First-principles data

1. bare rutile TiO2(110), ordered monolayer of the phosphonic acid C7H9O3P (R-PO(OH)2 → RPO3H* + H*, R = benzyl, H* on a surface anion), 2.61 molecules per nm², 1 per cell: r2SCAN+rVV10 on rev-vdW-DF2 geometries (remark: this kind of calculation missed its lab check; sensitive to the slab's thickness; such changes were mostly too negative) work function change upon coating (vacuum level shift, no band bending) -1.23 eV
2. fluorinated bixbyite-type In2O3(111) with a bridging F density of 3.4 nm⁻², recoil ejection of F from the surface, velocity given to the outermost F atom at 25° from the outward normal, random unshadowed azimuth, F-In bonds to the surface: 2, 1.78 nm² cell, T = 0 K: RPBE on r2SCAN geometries (remark: not checked against measurements) unrelaxed removal energy of neutral F (all atoms fixed) 4.61 eV
3. α-quartz SiO2 [P3_221, #154], Al-Zr pair (Al_Si–Zr_Si), charge 0, spin 1/2, about C1 symmetry, nucleus: O with 1 Si at 1.61 Å and 1 Al at 1.73 Å, 2.39 Å from the atom with the most spin: HSE (remark: HSE06, which gave the structure, may spread the hole too far) atomic p spin population ρp (PAW sphere) 0.206 electrons
4. gallium arsenide GaAs, Si-vacancy pair (Si_As–Va_Ga), charge -1, spin 1/2, about Cs symmetry, nucleus: As with 3 Ga at 2.46 Å, with the most spin: HSE (remark: this charge is never the stable one; the isotropic part lacks core polarization; in a test radical the isotropic part was over 25% off the all-electron value) Fermi contact hyperfine constant of ⁷⁵As 310 MHz, ⁷⁵As anisotropic hyperfine constant b (A∥ = a + 2b) 193 MHz
5. tetragonal intermetallic Os2Al3 [I4/mmm, #139], unsupported (001) film with a thickness of 0.71 nm, made, [010] transport at 300 K, 5 atomic layers, two Al-terminated surfaces with an as-cut outer Al–Os interlayer distance of 1.26 Å: PBEsol + non-self-consistent spin-orbit coupling on rescaled r2SCAN geometries (remark: not checked against measurements) ballistic electrical conductance per unit transverse length 4.76 G₀/nm, ballistic conductance per unit area 0.521 ×10¹⁵ S/m², ballistic G/A as a fraction of the bulk value 0.922, conductivity ratio σ/σ_bulk assuming equal, constant relaxation times 1.19
6. Si(111) surface with every top-layer atom capped by a single Cl, one impact of a neutral 25 eV Ar atom, at normal incidence onto a 0 K slab, aimed 0.1 Å from the highest Si, flight line 0.10 Å from Cl (height 2.1 Å above the top) and 0.10 Å from Si (at the top): r²SCAN (remark: not checked against measurements; one trajectory, not a mean) residual energy change ΔE (relaxed slab and departed species at rest minus unperturbed slab and free projectile) 7.14 eV
7. cleavage of the Si(OH)2-O Si-O bond in ring Si(OH)2O(SiH2O) (strained-SiO2 cluster model) by HF in the presence of HCl, in water, microsolvated by 3 additional H2O, c(preassociated etchant) = 1 mol/L, associative path: DLPNO-CCSD(T)/CBS//B3LYP-D4 plus ωB97M-V/SMD solvation (remark: this method missed its lab check; the change with temperature is unreliable) log10 of the per-bond transition state theory rate in s⁻¹ at 80 °C with 1 M preformed etchant complex 7.0
8. amorphous indium zinc oxide with an atomic In:Zn ratio of 1:2, O atom (bonded to 3 In and 1 Zn; 3.85 Å from the defect) at an O vacancy holding two H (charge +2; as one H on metal and a hydroxyl; the missing O was bonded to 1 In and 3 Zn; nearest metals Zn at 1.7 Å, In at 1.9 Å, Zn at 2.2 Å, Zn at 2.7 Å and In at 3.3 Å): r²SCAN (remark: not checked against measurements; a learned potential made the glass; without the cell's charged background, about 0.2 eV higher per unit of positive charge; with the core hole its sign may differ) initial-state O 1s core-level shift (CLS) from the mean O binding energy in the defect-free film -0.08 eV, initial-state ΔBE(O 1s) vs. the same atom without the defect 0.10 eV
9. monoclinic ZrO2, Ge-Si pair (Ge_Zr–Si_Zr), charge +1, spin 1/2, about C1 symmetry, nucleus: Zr with 7 O at 2.04 to 2.27 Å, 2.25 Å from the atom with the most spin: PBEsol on HSE06 geometries N↑ − N↓ in the atom's Voronoi cell -0.003 electrons
10. surface reaction SiH3Cl* → SiH3* + Cl* on the silicon-terminated (111) face of C54-phase TiSi2 at an initial CH3 coverage of 10.3 per nm², slab area 1.36 × 10⁻¹⁴ cm² per cell: harmonic transition-state theory on rev-vdW-DF2 (remark: this method missed its lab check on clean surfaces' barriers; the surface itself rearranges; the layer rearranges into a lower form than its reference; the layer has a lower arrangement that the search missed; counts from the reactant's rearranged layer; the top may be too high, as its layer is in a higher form than the reactant's; may include a further rebuilding of the surface; the barrier may be too low, as DFT didn't follow the whole path) decadic logarithm of the forward rate coefficient in s⁻¹ at 200 °C -15.7, decadic logarithm of the forward rate coefficient in s⁻¹ at 300 °C -11.2, decadic logarithm of the forward rate coefficient in s⁻¹ at 400 °C -8.0
11. single P atom adsorbed on Fe(100): RPBE nearest-neighbor Fe distance at the lowest-energy site 2.32 Å, zad − z_top(clean) at the lowest-energy site 1.04 Å, Bader charge at the most stable site -0.81 e, Hirshfeld spin moment (absolute value) of the adsorbed atom at its global-minimum adsorption site 0.03 μB
12. hydroxylated tetragonal SrTiO3(001), SrO-ended, with 3.3 OH that bridge two Sr and 3.3 lattice OH per nm², band of the Ti-O stretch of OH bonded to two Sr and Ti (mixed with the symmetric Sr-O stretch of OH bonded to two Sr and Ti; skeletal bend at OH bonded to two Sr and Ti; 3 modes per cell), 1.2 nm² cell: r2SCAN+rVV10 (remark: not checked against measurements; the real surface's full reconstruction is left out; less sure, as it couples to atoms that were held) surface-normal component of the infrared intensity per cell 1.1 km/mol